Relaxed structures from a DFT study of Zr on Si's site near the interface of orthorhombic Hf0.5Zr0.5O2(100) on amorphous SiO2

They can include metastable forms and reference structures, such as a clean host or a free molecule. Learned potentials proposed many of the starting structures, and made any amorphous part.

A periodic cell (Hf50O348Si73Zr51), relaxed in HSE06:
522
Lattice="11.3553 11.343 0 -11.2586 11.343 0 0 0 25.8547" pbc="T T T"
O -1.607 7.98 0.022
O -1.563 19.322 0.027
O -0.1 10.246 0.058
O -0.052 21.592 0.062
O 2.897 5.995 0.158
O -6.343 7.641 0.243
O 4.972 7.638 0.234
O -4.512 12.406 0.183
O 6.795 12.408 0.187
O 2.938 17.338 0.173
O 0.363 6.784 0.316
O -4.031 8.845 0.253
O 7.28 8.848 0.263
O -1.942 13.231 0.286
O 9.366 13.228 0.286
O 0.401 18.122 0.329
O -8.85 10.918 0.384
O 2.457 10.914 0.379
O -6.349 15.481 0.41
O 4.959 15.482 0.41
Zr -2.185 4.125 0.957
Hf 1.105 4.976 0.962
Zr -8.846 13.176 0.965
Zr 2.461 13.171 0.968
Zr -2.142 15.465 0.963
Hf 1.149 16.314 0.965
Hf -7.742 9.29 1.063
Hf 3.569 9.286 1.05
Zr -0.009 8.588 1.214
Zr 0.037 19.933 1.217
Zr 4.653 5.838 1.312
Zr -4.473 10.685 1.287
Zr 6.837 10.688 1.292
Zr 4.701 17.18 1.315
Hf -3.076 7.396 1.404
Hf -0.797 11.945 1.442
Hf 10.511 11.946 1.447
Hf -5.344 14.126 1.37
Hf 5.965 14.128 1.371
Hf -3.028 18.74 1.414
O -0.392 3.713 1.847
O -2.517 10.751 1.753
O 8.792 10.753 1.76
O -7.018 12.966 1.792
O 4.291 12.967 1.793
O -4.71 6.207 1.877
O 1.869 8.461 1.884
O -0.348 15.056 1.851
O -4.665 17.554 1.883
O 1.911 19.805 1.893
O 2.016 3.408 2.448
O -5.994 10.094 2.406
O 5.316 10.095 2.408
O -3.573 14.675 2.437
O 7.737 14.674 2.435
O 2.063 14.751 2.448
O 0.93 1.095 2.466
O 0.976 12.437 2.46
O -2.415 5.613 2.589
O -1.405 7.934 2.567
O -2.372 16.958 2.598
O -1.355 19.277 2.574
O 3.195 5.59 2.658
O -7.153 7.92 2.666
O 4.162 7.916 2.654
O -0.28 10.233 2.692
O 3.246 16.933 2.664
O -0.23 21.577 2.7
O -4.787 12.369 2.751
O 6.523 12.37 2.756
O 0.704 6.162 2.932
O 0.751 17.502 2.942
O -3.824 8.705 2.952
O 7.486 8.705 2.962
O -8.294 10.754 3.038
O 3.014 10.758 3.034
O -5.968 15.405 3.002
O 5.34 15.404 3.001
O -1.514 1.635 3.109
O -1.469 12.977 3.104
Zr 0.256 2.854 3.624
Zr 2.427 7.337 3.619
Zr -6.67 11.86 3.621
Zr 4.637 11.859 3.621
Zr 0.299 14.198 3.624
Zr 2.468 18.676 3.624
Zr -4.245 5.124 3.658
Zr -2.043 9.702 3.726
Zr 9.267 9.701 3.734
Zr -4.201 16.469 3.663
Hf 3.428 4.088 4.027
Hf -0.998 6.306 4.022
Hf -5.657 8.599 3.966
Hf 5.649 8.602 3.965
Hf -10.05 10.889 3.993
Hf 1.255 10.888 3.984
Hf -3.312 13.163 4.024
Hf 7.999 13.162 4.029
Hf 3.476 15.43 4.026
Hf -0.955 17.65 4.028
O -0.957 4.253 4.525
O -5.468 6.546 4.476
O 5.84 6.551 4.482
O 1.253 8.802 4.499
O -3.2 11.114 4.531
O 8.11 11.112 4.54
O -7.744 13.346 4.471
O 3.567 13.348 4.472
O -0.912 15.598 4.526
O 1.307 20.148 4.512
O 0.514 1.292 5.034
O -6.239 10.353 5.027
O 5.075 10.356 5.033
O 0.561 12.633 5.023
O 2.759 5.828 5.123
O -1.731 8.102 5.055
O -3.96 14.914 5.061
O 7.352 14.912 5.06
O 2.805 17.169 5.124
O -1.688 19.447 5.066
O 1.686 3.56 5.237
O -2.827 5.833 5.222
O 3.944 8.095 5.245
O 1.732 14.902 5.234
O -2.783 17.178 5.234
O -7.352 8.088 5.268
O -0.588 10.385 5.268
O -5.06 12.649 5.346
O -0.538 21.729 5.28
O 6.254 12.646 5.352
O 0.194 6.544 5.715
O -4.331 8.836 5.66
O 6.968 8.835 5.673
O -8.824 11.107 5.717
O 2.486 11.108 5.705
O -2.082 13.387 5.747
O -6.567 15.622 5.713
O 4.744 15.622 5.711
O 0.24 17.892 5.717
O 9.229 13.381 5.756
Zr -2.193 4.091 6.302
Zr 4.574 6.366 6.284
Zr 0.077 8.639 6.269
Zr -4.456 10.899 6.287
Zr 6.862 10.898 6.296
Zr -8.949 13.156 6.291
Zr 2.358 13.152 6.284
Zr -2.157 15.435 6.304
Zr 4.625 17.698 6.285
Zr 0.121 19.983 6.277
Hf -3.184 7.439 6.589
Hf -7.658 9.691 6.614
Hf 3.657 9.696 6.606
Hf -0.899 11.987 6.603
Hf 10.416 11.987 6.619
Hf -3.146 18.783 6.607
Hf 1.369 5.148 6.668
Hf -5.405 14.238 6.669
Hf 5.909 14.236 6.666
Hf 1.409 16.492 6.659
O -4.878 6.257 7.111
O 1.929 8.598 7.124
O -4.837 17.598 7.127
O 1.969 19.928 7.136
O -0.359 3.995 7.174
O -2.64 10.866 7.177
O 8.678 10.862 7.189
O -7.127 13.111 7.193
O 4.18 13.12 7.197
O -0.319 15.352 7.165
O 0.829 1.151 7.599
O -1.417 7.974 7.636
O -5.906 10.255 7.648
O 0.867 12.494 7.578
O 3.149 5.688 7.697
O 5.404 10.267 7.668
O -3.637 14.797 7.72
O 7.678 14.795 7.718
O 3.19 17.021 7.69
O -1.371 19.317 7.652
O -2.529 5.707 7.842
O 4.298 7.994 7.825
O -0.29 10.236 7.81
O -0.226 21.576 7.832
O -7.04 7.998 7.868
O 2.031 14.757 7.937
O -2.495 17.053 7.858
O 1.993 3.419 7.95
O -4.746 12.525 7.986
O 6.567 12.526 7.989
O 0.754 6.286 8.334
O -3.791 8.597 8.311
O 7.514 8.605 8.328
O 0.797 17.637 8.339
O -1.528 1.777 8.422
O -8.241 10.844 8.37
O 3.07 10.854 8.353
O -1.492 13.127 8.406
O -6.015 15.335 8.424
O 5.297 15.334 8.415
Zr -4.36 5.239 8.909
Zr 2.511 7.468 8.872
Zr 9.22 9.745 8.893
Zr -2.089 9.758 8.875
Zr 0.213 14.255 8.938
Zr -4.322 16.583 8.925
Zr 2.541 18.794 8.877
Zr 0.186 2.902 8.952
Zr -6.521 12.007 8.962
Zr 4.791 12.003 8.962
Hf 1.214 10.847 9.122
Hf -1.089 6.443 9.179
Hf -10.087 10.839 9.15
Hf -1.061 17.784 9.194
Hf -5.602 8.728 9.282
Hf 5.681 8.749 9.295
Hf -3.33 13.288 9.349
Hf 7.989 13.284 9.349
Hf 3.472 15.405 9.339
Hf 3.435 4.074 9.377
O 1.177 8.787 9.621
O -5.593 6.636 9.68
O 5.756 6.667 9.736
O 1.258 20.131 9.655
O -0.976 4.38 9.831
O -0.943 15.725 9.823
O -3.015 11.298 9.973
O 8.297 11.288 9.982
O -7.715 13.341 10.002
O 3.601 13.342 10.002
O 0.638 1.234 10.109
O 0.689 12.603 10.075
O -1.719 8.18 10.22
O -6.14 10.491 10.235
O 2.785 17.19 10.248
O 2.732 5.861 10.266
O -0.604 10.416 10.348
O 5.146 10.511 10.286
O -1.686 19.51 10.254
O -2.885 5.989 10.399
O 3.849 8.247 10.404
O -3.951 15.065 10.411
O 7.366 15.069 10.403
O -2.864 17.326 10.426
O -0.543 21.736 10.368
O -7.415 8.221 10.538
O 1.614 3.566 10.639
O -5.067 12.827 10.635
O 6.262 12.823 10.629
O 1.66 14.91 10.621
O -4.293 8.981 10.94
O 0.022 6.585 11.01
O 6.991 8.98 10.979
O 2.21 10.899 11.04
O 4.725 15.678 11.037
O 0.062 17.913 11.005
O -2.128 2.235 11.134
O -9.025 10.873 11.117
O -2.087 13.574 11.122
O -6.572 15.7 11.058
Zr 4.467 6.521 11.44
Zr 0.115 8.707 11.422
Zr 4.512 17.77 11.431
Zr 0.155 20.016 11.442
Zr -2.251 4.299 11.49
Zr -9.077 12.916 11.514
Zr 2.21 12.912 11.479
Zr -2.214 15.637 11.495
Zr -4.585 10.995 11.678
Zr 6.759 10.989 11.693
Hf -1.301 11.772 11.664
Hf 10.05 11.781 11.671
Hf 1.243 5.292 11.846
Hf -3.077 7.581 11.825
Hf 1.282 16.625 11.843
Hf -3.092 18.901 11.893
O -4.92 6.402 12.146
Hf -5.343 14.431 12.116
Hf 5.962 14.408 12.076
O 6.313 6.494 12.349
O 1.791 8.381 12.286
Hf -7.963 9.509 12.297
Hf 3.311 9.659 12.349
O 1.856 19.599 12.278
O -0.438 4.017 12.531
O -0.387 15.346 12.515
O 0.281 1.509 12.61
O -2.876 11.155 12.597
O 8.463 11.19 12.607
O 0.309 12.835 12.58
O 3.015 5.854 12.836
O 3.065 17.165 12.817
O 4.371 7.967 12.928
O -1.42 8.203 12.871
O -0.367 10.357 12.947
O 3.51 12.145 12.91
O -1.358 19.521 12.887
O -0.3 21.68 12.943
O -2.532 5.825 12.985
O -7.814 12.383 12.986
O -2.477 17.154 12.996
O -6.165 10.429 13.068
O -5.199 12.642 13.132
O 6.107 12.627 13.11
O -6.688 7.764 13.164
O 5.258 10.359 13.215
O -3.731 15.123 13.218
O 7.49 15.175 13.22
O 1.891 3.319 13.291
O 1.946 14.593 13.253
Si 0.285 2.893 13.423
Si 0.327 14.212 13.399
O -4.019 8.309 13.524
O 4.544 14.691 13.529
Si -5.2 7.264 13.559
O 7.436 8.458 13.594
O -6.718 14.803 13.586
O 0.798 5.903 13.771
Si 4.854 11.845 13.795
Si -6.489 11.88 13.778
O 0.867 17.188 13.772
Si -0.978 9.289 14.014
Si -0.908 20.617 14.019
Si -3.503 5.176 14.133
Zr 5.932 7.523 14.072
O -8.59 9.866 14.168
O 2.699 9.925 14.245
Si -3.328 16.424 14.195
Si 2.272 6.158 14.31
Si 2.344 17.467 14.309
Si 3.172 3.546 14.39
Si 3.203 14.841 14.366
O -4.828 6.044 14.601
O 0.303 8.727 14.813
O 0.375 20.065 14.813
O -0.269 2.668 14.875
O -0.186 14.008 14.865
O -4.589 17.182 14.852
O -2.106 9.596 15.132
O 2.964 16.225 15.15
O 2.907 4.937 15.172
O 2.586 7.483 15.174
Si 1.859 8.954 15.195
O 9.251 9.603 15.161
O 2.601 18.783 15.183
Si 1.943 20.27 15.169
O -6.516 12.027 15.406
O 4.812 12.038 15.417
O -2.298 16.236 15.439
O -2.63 4.997 15.478
O -8.39 13.743 15.495
O 2.9 13.689 15.466
O -10.899 11.627 16.008
O 0.409 11.623 15.995
Si -0.254 1.756 16.207
Si -0.176 13.107 16.201
Si -7.154 13.187 16.371
Si 4.136 13.188 16.372
O -1.696 18.672 16.443
O -1.797 7.352 16.456
O -6.18 14.488 16.545
O 5.085 14.507 16.541
Si -2.108 8.939 16.626
O -1.729 12.935 16.6
O 9.547 12.91 16.606
Si -1.983 20.26 16.64
Si -1.914 5.766 16.722
O 1.755 9.526 16.728
Si -1.756 17.079 16.721
O 1.864 20.885 16.686
O -0.522 5.004 17.051
Si 0.525 10.486 17.167
O -0.356 16.396 17.16
Si 0.636 21.821 17.159
O 0.525 2.625 17.324
O 0.617 13.971 17.313
O 7.523 14.396 17.322
O -3.533 9.137 17.424
O 7.824 9.101 17.415
O -0.878 9.679 17.4
O -3.746 14.396 17.352
O -0.759 20.995 17.419
Si -5.208 14.908 17.762
Si 6.07 14.918 17.755
O -7.581 12.746 17.877
O 3.701 12.75 17.875
Si -2.527 13.507 17.876
Si 8.732 13.501 17.863
O -2.633 16.879 18.049
Si -0.243 3.807 18.122
O -2.695 5.563 18.104
Si -0.122 15.136 18.159
O -5.159 16.486 18.158
O 6.13 16.49 18.16
O -10.388 11.291 18.52
O 0.814 11.336 18.517
O -1.593 3.093 18.702
O -3.104 12.263 18.708
O 8.124 12.276 18.705
O -1.49 14.437 18.712
Si -4.244 8.903 18.892
Si 7.136 8.881 18.903
Si -3.982 5.802 19.01
O 5.59 14.08 19.047
Si -3.893 17.12 18.991
O -5.692 14.075 19.057
O -5.857 9.032 19.185
O 5.521 9.026 19.181
O 0.641 4.322 19.342
O -3.999 7.372 19.298
Si -7.002 13.179 19.346
Si 4.28 13.189 19.345
O -3.888 18.691 19.297
O 0.763 15.598 19.402
O 1.309 6.872 19.685
O 1.312 18.202 19.708
O -3.54 9.949 19.901
O 7.854 9.929 19.895
O 0.63 9.35 20.039
Si 0.325 10.914 19.999
Si -2.793 11.37 20.009
Si 8.526 11.392 19.99
Si 0.392 22.265 19.984
O 10.102 11.258 20.07
O -6.557 11.86 20.137
O 4.723 11.862 20.125
O 0.599 20.685 20.085
O -1.234 11.14 20.177
O -3.843 5.054 20.426
Si 1.164 5.415 20.376
O -8.228 8.679 20.413
O 3.137 8.676 20.401
O -7.95 13.989 20.396
O 3.339 13.999 20.401
O -3.774 16.368 20.409
Si 1.231 16.742 20.408
Si 1.596 8.203 20.562
Si -6.625 8.764 20.611
Si 4.737 8.772 20.607
Si 1.59 19.541 20.58
O 2.627 5.063 20.922
O 2.709 16.441 20.949
O -10.254 11.742 21.16
O 1.053 11.748 21.154
O -6.176 15.703 21.226
O 5.144 15.66 21.243
O -3.261 12.2 21.286
O 8.061 12.177 21.296
Si 3.575 3.886 21.439
O -6.107 7.426 21.366
O 5.25 7.437 21.363
Si 3.625 15.231 21.452
O 0.193 5.523 21.67
O -6.261 9.915 21.694
O 5.095 9.933 21.679
Si -6.572 11.487 21.717
Si 4.738 11.496 21.706
Si -4.662 15.94 21.69
Si 6.648 15.939 21.707
O 0.254 16.83 21.7
O 1.096 7.932 22.083
O 1.114 19.26 22.105
O -4.038 14.573 22.254
O 7.309 14.58 22.252
O 3.321 11.731 22.386
O -7.988 11.755 22.386
Si -4.016 12.981 22.44
Si 7.302 12.985 22.434
O -5.503 12.367 22.544
O 5.8 12.403 22.515
Si -9.559 11.973 22.583
Si 1.75 11.967 22.58
O -4.791 5.753 22.84
Si 0.478 6.623 22.834
O -4.718 17.095 22.827
Si -5.827 7.002 22.906
Si 5.508 7.002 22.904
Si 0.512 17.946 22.853
O 3.365 3.645 23.031
O 3.409 14.989 23.042
O 1.391 2.107 23.168
O 1.446 13.444 23.167
O 4.129 6.659 23.657
O -0.875 6.774 23.696
O -10.067 10.901 23.696
O 1.237 10.897 23.692
O 4.159 17.999 23.672
O -0.846 18.101 23.704
O -5.124 8.202 23.76
O 6.206 8.2 23.763
O -3.175 12.735 23.803
O 8.124 12.726 23.805
O 1.649 6.215 23.85
O 1.68 17.552 23.877
Si 2.501 2.834 24.144
Si 2.547 14.173 24.15
Si 2.864 6.931 24.665
Si 2.898 18.274 24.682
O -7.956 13.071 24.984
O 3.351 13.067 24.987
O 2.707 8.46 25.157
O 2.74 19.803 25.172
Si -1.096 6.444 25.284
Si -5.414 8.667 25.262
Si 5.904 8.668 25.263
Si -10.16 11.086 25.282
Si 1.146 11.084 25.278
Si -3.325 13.245 25.301
Si 7.982 13.244 25.303
Si -1.057 17.782 25.294
O 1.868 3.572 25.5
O -0.611 4.802 25.543
O 1.913 14.909 25.504
O -0.57 16.141 25.548
O -6.085 10.092 25.644
O 5.23 10.091 25.641
O -3.81 14.745 25.659
O 7.5 14.746 25.657
O 0.594 1.209 25.798
O -2.648 5.897 25.83
O 0.642 12.549 25.794
O -2.607 17.238 25.842
